Formula & Symmetry & System & Functional & Remark & Result & measured \\
\hline
ScBi3Se6 & P21/m & (010) surface, 4.0 Å film & DFT-PBEsol & - & E$_{vac}$ − E$_{VBM}$ 5.57 eV & - \\
WMoS4 & Cmm2 & sheet, 1 layer & DFT (LDA) & - & E$_{vac}$ − E$_{VBM}$ 6.09 eV & - \\
cubic HgMg$_{3}$Se$_{4}$ & P$\bar{4}$3m & - & PET-OMat-S (machine-learned potential) & - & Hill-averaged Poisson ratio 0.349; longitudinal wave velocity of the polycrystalline aggregate 3.783 km s⁻¹; aggregate shear-wave velocity V$_{S}$ 1.820 km s⁻¹; Θ$_{D}$ (elastic) 201.0 K & - \\
hexagonal AuYSi & P6$_{3}$mc & - & DFT-PBEsol & - & formation energy -0.90 eV atom⁻¹ & - \\
BiCoO3 & Pnma & - & DFT-r2SCAN & - & V/N 10.9 Å³/atom & - \\
orthorhombic HfNi$_{2}$Si & Pmma & (001) surface, film thickness 12.1 Å & DFT-r2SCAN & - & near-Fermi-level density of states (DOS, window half-width ≈ 0.2 eV) 0.661 states/eV per atom & - \\
trigonal Zr$_{2}$N & P$\bar{3}$m1 & (10$\bar{1}$0) surface, film thickness 5.6 Å & WC & - & near-Fermi-level density of states (DOS, window half-width ≈ 0.2 eV) 1.279 states/eV per atom & - \\
orthorhombic GaCd$_{2}$AgS$_{4}$ & Pmn2$_{1}$ & substitutional bismuth impurity at the sulfur site (Bi$_\text{S}$) (site 3 of 3), 1 in every 16 substituted & DFT-PBEsol & - & calculated energy of the lowest unoccupied state relative to the highest occupied state 0.097 eV & - \\
cubic InNiRhZr & F$\bar{4}$3m & neutral zirconium-site vacancy (V$_\text{Zr}$), 32-atom simulation cell & SCAN+rVV10 & - & near-Fermi-level density of states (DOS, window half-width ≈ 0.4 eV) 0.732 states/eV per atom & - \\
Mo$_{4}$Te$_{5}$Se$_{2}$S & - & two-dimensional (2D) nanosheet & Stillinger-Weber (force field) & - & ΔE$_{mix}$ vs. isostructural 2D Mo$_{2}$SeS$_{3}$ and 2D Mo$_{2}$Te$_{3}$Se 17.48 meV atom⁻¹ & - \\
SrCaSi & F-43m & (110) surface, 10.4 Å film & MS-PBEl & doubtful: it includes the strain energy of another functional's geometry & surface energy per unit area 0.62 J m⁻² & - \\
rhombohedral Al$_{5}$P$_{2}$AsSb$_{2}$ & R3m & (11$\bar{2}$0) surface, film thickness 4.1 Å & DFT-PBEsol & - & CBM depth below vacuum 3.83 eV & - \\
tetragonal RuHf$_{2}$Si$_{2}$ & P4/mbm & - & DFT-PBEsol & - & second-order elastic constant C$_{33}$ 277.5 GPa; second-order elastic constant C$_{44}$ 125.0 GPa; Hill-averaged Poisson ratio 0.284; longitudinal wave velocity of the polycrystalline aggregate 5.457 km s⁻¹; aggregate shear-wave velocity V$_{S}$ 2.998 km s⁻¹; Θ$_{D}$ (elastic) 395.4 K & - \\
tetragonal Al$_{3}$Hf$_{12}$Mg & P4/mmm & neutral aluminum-on-hafnium antisite (Al$_\text{Hf}$) (site 2 of 5), 32-atom simulation cell & DFT-r2SCAN & - & near-Fermi-level density of states (DOS, window half-width ≈ 0.4 eV) 0.769 states/eV per atom & - \\
L12 Ir$_{3}$Nb & - & substitutional rhodium impurity at the iridium site (Rh$_\text{Ir}$), 1 in every 24 substituted & DFT-PBEsol & - & ΔE$_{sub}$ 0.09 eV & - \\
orthorhombic CoMoNbTi & Imm2 & (010) surface, film thickness 4.3 Å & AM05 & - & calculated E$_{gap}$ 0.00 eV & - \\
Li2Ba2PSb & P-6m2 & - & SCAN+rVV10 & doubtful: it includes the strain energy of another functional's geometry & formation energy -1.07 eV atom⁻¹ & - \\
L12 SnPd$_{3}$ & - & substitutional chromium impurity at the tin site (Cr$_\text{Sn}$), 1 in every 8 substituted & r2SCAN+rVV10 & doubtful: the moment doesn't fit the electron count, so bands are partly filled on this k-mesh & net spin magnetisation per cell 3.443 Bohr magnetons; maximum atom-resolved spin moment 3.535 Bohr magnetons & - \\
trigonal LuY$_{2}$La$_{3}$O$_{9}$ & P3m1 & neutral yttrium-site vacancy (V$_\text{Y}$) (site 1 of 2), 30-atom cell, μ$_{i}$ = μ$_{i}$(pure element) & DFT-PBEsol & doubtful & E$_{form}$ 11.48 eV & - \\
In$_{2}$Hf & - & slab cut parallel to the (001) plane, thickness ≈ 13 Å, Zn substituted for the outermost In & DFT-HSE06 & - & calculated E$_{gap}$ 0.00 eV & - \\
monoclinic Sn$_{2}$Ca$_{4}$S$_{3}$O$_{5}$ & Pm & - & DFT-HSE06 & - & calculated E$_{gap}$ 1.91 eV & - \\
monoclinic AlCu$_{2}$Co & C2/m & - & DFT-r2SCAN & - & formation energy -0.10 eV atom⁻¹ & - \\
tetragonal Bi$_{2}$SnIn$_{9}$ & P4/mmm & neutral tin-on-bismuth antisite (Sn$_\text{Bi}$), 24-atom cell, μ$_{i}$ = μ$_{i}$(pure element) & DFT-PBEsol & doubtful & E$_{form}$ -0.05 eV & - \\
triclinic UBa$_{2}$Na$_{2}$O$_{2}$S$_{4}$ & P$\bar{1}$ & neutral barium interstitial (Ba$_\text{i}$), 44-atom simulation cell & DFT-PBEsol & - & largest displacement of a host atom 3.744 Å & - \\
Cs2MnBr6 & Fm-3m & (110) surface, 11.2 Å film & DFT-PBEsol & - & surface energy per unit area 0.11 J m⁻² & - \\
trigonal Hf$_{6}$CN & P$\bar{3}$1c & neutral hydrogen in an interstitial position (H$_\text{i}$), 32-atom simulation cell & rSCAN & - & near-Fermi-level density of states (DOS, window half-width ≈ 0.4 eV) 0.610 states/eV per atom & - \\
cubic CrMo & Pm$\bar{3}$m & (110) surface, film thickness 12.7 Å & MS-PBEl & - & near-Fermi-level density of states (DOS, window half-width ≈ 0.2 eV) 0.802 states/eV per atom & - \\
rhombohedral HgZrS$_{2}$ & R$\bar{3}$m & (11$\bar{2}$0) surface, film thickness 5.4 Å & GW (G0W0 from r2SCAN) & - & calculated E$_{gap}$ 2.81 eV & - \\
monoclinic AlGaMg$_{3}$N$_{4}$ & Cc & neutral gallium-on-aluminum antisite (Ga$_\text{Al}$), 36-atom cell, μ$_{i}$ = μ$_{i}$(pure element) & DFT-PBEsol & - & E$_{form}$ 1.86 eV & - \\
tetragonal AuNiPt$_{4}$ & P4/mmm & (101) surface, film thickness 10.7 Å & HSEsol & - & near-Fermi-level density of states (DOS, window half-width ≈ 0.2 eV) 0.442 states/eV per atom; degree of spin polarisation around E$_{F}$ -4.58 %; maximum atom-resolved spin moment 1.451 Bohr magnetons & - \\
TlBr & Cmcm & sheet, 1 layer & rev-vdW-DF2 & - & calculated E$_{gap}$ 2.95 eV & bulk TlBr (CsCl type, Pm-3m): band gap = 2.7 eV (approximate) \\
monoclinic AlCuCo & P2$_{1}$/m & - & PBEsol+DMFT & - & largest long-lived d-shell local moment in the paramagnetic state 0.892 Bohr magnetons; largest instantaneous d-electron local moment 1.567 Bohr magnetons; quasiparticle mass enhancement 2.875 & - \\